* Y2MnInC (P4/mmm): r²SCAN Y 4d contribution to N(E_F) in states per eV per Y atom 0.50, Mn 3d contribution to N(E_F) in states per eV per Mn atom 0.29, In 5s contribution to N(E_F) in states per eV per In atom 0.011, In 5p contribution to N(E_F) in states per eV per In atom 0.39, C 2p contribution to N(E_F) in states per eV per C atom 0.11
* Zr3Sn2 (P4/mbm): r²SCAN Zr 4d contribution to N(E_F) in states per eV per Zr atom 1.11, Sn 5s contribution to N(E_F) in states per eV per Sn atom 0.008, Sn 5p contribution to N(E_F) in states per eV per Sn atom 0.14
* Y4Ni2InSi4 (C2/m): r²SCAN Y 4d contribution to N(E_F) in states per eV per Y atom 0.38, Ni 3d contribution to N(E_F) in states per eV per Ni atom 0.36, In 5s contribution to N(E_F) in states per eV per In atom 0.013, In 5p contribution to N(E_F) in states per eV per In atom 0.17, Si 3p contribution to N(E_F) in states per eV per Si atom 0.16
* TiMn5Al4 (P4/mmm): r²SCAN Ti 3d contribution to N(E_F) in states per eV per Ti atom 0.60, Mn 3d contribution to N(E_F) in states per eV per Mn atom 0.58, Al 3p contribution to N(E_F) in states per eV per Al atom 0.19
* Rb5Cd2Tl11 (Amm2): r²SCAN Cd 4d contribution to N(E_F) in states per eV per Cd atom 0.007, Tl 6s contribution to N(E_F) in states per eV per Tl atom 0.036, Tl 6p contribution to N(E_F) in states per eV per Tl atom 0.32
* Li2PaPt2 (R-3m): r²SCAN Pa 6d contribution to N(E_F) in states per eV per Pa atom 0.88, Pa 5f contribution to N(E_F) in states per eV per Pa atom 1.39, Pt 5d contribution to N(E_F) in states per eV per Pt atom 0.10
* Ag3Au8Al2 (P2/m): r²SCAN Ag 4d contribution to N(E_F) in states per eV per Ag atom 0.035, Au 5d contribution to N(E_F) in states per eV per Au atom 0.097, Al 3p contribution to N(E_F) in states per eV per Al atom 0.45
* Fr2AuO2 (I4/mmm): r2SCAN+rVV10 Au 5d contribution to N(E_F) in states per eV per Au atom 0.49, O 2p contribution to N(E_F) in states per eV per O atom 0.69
* Li3Pt2As (I4_1/amd): r²SCAN Pt 5d contribution to N(E_F) in states per eV per Pt atom 0.16, As 4s contribution to N(E_F) in states per eV per As atom 0.020, As 4p contribution to N(E_F) in states per eV per As atom 0.53
* Sr2LaPd (P4/nmm): r²SCAN Sr 4d contribution to N(E_F) in states per eV per Sr atom 0.64, La 5d contribution to N(E_F) in states per eV per La atom 0.74, La 4f contribution to N(E_F) in states per eV per La atom 0.081, Pd 4d contribution to N(E_F) in states per eV per Pd atom 0.045
* Ti3Rh2Cu (Cmmm): r²SCAN Ti 3d contribution to N(E_F) in states per eV per Ti atom 0.92, Rh 4d contribution to N(E_F) in states per eV per Rh atom 0.46, Cu 3d contribution to N(E_F) in states per eV per Cu atom 0.098
* Heusler Cu2HfAl (Fm-3m): r²SCAN Cu 3d contribution to N(E_F) in states per eV per Cu atom 0.076, Hf 5d contribution to N(E_F) in states per eV per Hf atom 0.58, Al 3p contribution to N(E_F) in states per eV per Al atom 0.18
* cubic Laves phase ZrIr2: r²SCAN Zr 4d contribution to N(E_F) in states per eV per Zr atom 0.89, Ir 5d contribution to N(E_F) in states per eV per Ir atom 0.70
* Mg30MnAlO32 (P4/mmm): r2SCAN+U Mn 3d contribution to N(E_F) in states per eV per Mn atom 1.24, Al 3p contribution to N(E_F) in states per eV per Al atom 0.003, O 2p contribution to N(E_F) in states per eV per O atom 0.002
* ScTi5In6 (Immm): r²SCAN Sc 3d contribution to N(E_F) in states per eV per Sc atom 0.31, Ti 3d contribution to N(E_F) in states per eV per Ti atom 0.74, In 5s contribution to N(E_F) in states per eV per In atom 0.008, In 5p contribution to N(E_F) in states per eV per In atom 0.090
* BaFe2AsN2 (P21/m): r²SCAN Ba 5d contribution to N(E_F) in states per eV per Ba atom 0.14, Fe 3d contribution to N(E_F) in states per eV per Fe atom 0.52, As 4s contribution to N(E_F) in states per eV per As atom 0.007, As 4p contribution to N(E_F) in states per eV per As atom 0.28, N 2p contribution to N(E_F) in states per eV per N atom 0.28
* Ca4ZnAl (P4/mmm): r²SCAN Ca 3d contribution to N(E_F) in states per eV per Ca atom 0.64, Zn 3d contribution to N(E_F) in states per eV per Zn atom 0.008, Al 3p contribution to N(E_F) in states per eV per Al atom 0.58
* La6CoIn2 (C2/m): r²SCAN La 5d contribution to N(E_F) in states per eV per La atom 0.91, La 4f contribution to N(E_F) in states per eV per La atom 0.10, Co 3d contribution to N(E_F) in states per eV per Co atom 0.25, In 5s contribution to N(E_F) in states per eV per In atom 0.008, In 5p contribution to N(E_F) in states per eV per In atom 0.64
* Y2Ir3Sn5 (Cmc2_1): r²SCAN Y 4d contribution to N(E_F) in states per eV per Y atom 0.47, Ir 5d contribution to N(E_F) in states per eV per Ir atom 0.38, Sn 5s contribution to N(E_F) in states per eV per Sn atom 0.042, Sn 5p contribution to N(E_F) in states per eV per Sn atom 0.28
* ordered TiNiIrGa0.5Al0.5 (P-4m2): r²SCAN Ti 3d contribution to N(E_F) in states per eV per Ti atom 0.45, Ni 3d contribution to N(E_F) in states per eV per Ni atom 0.46, Ir 5d contribution to N(E_F) in states per eV per Ir atom 0.18, Ga 4s contribution to N(E_F) in states per eV per Ga atom 0.007, Ga 4p contribution to N(E_F) in states per eV per Ga atom 0.12, Al 3p contribution to N(E_F) in states per eV per Al atom 0.16
* TaNbNiPt (P4mm): r²SCAN Ta 5d contribution to N(E_F) in states per eV per Ta atom 0.47, Nb 4d contribution to N(E_F) in states per eV per Nb atom 0.61, Ni 3d contribution to N(E_F) in states per eV per Ni atom 0.27, Pt 5d contribution to N(E_F) in states per eV per Pt atom 0.17
* Cu2RhF6 (Pnnm): r2SCAN+U Cu 3d contribution to N(E_F) in states per eV per Cu atom 1.35, Rh 4d contribution to N(E_F) in states per eV per Rh atom 0.24, F 2p contribution to N(E_F) in states per eV per F atom 0.070
* CrRu2 (Cm): r²SCAN Cr 3d contribution to N(E_F) in states per eV per Cr atom 0.74, Ru 4d contribution to N(E_F) in states per eV per Ru atom 0.74
* Au2InSb (Amm2): r²SCAN Au 5d contribution to N(E_F) in states per eV per Au atom 0.095, In 5s contribution to N(E_F) in states per eV per In atom 0.14, In 5p contribution to N(E_F) in states per eV per In atom 0.30, Sb 5s contribution to N(E_F) in states per eV per Sb atom 0.057, Sb 5p contribution to N(E_F) in states per eV per Sb atom 0.54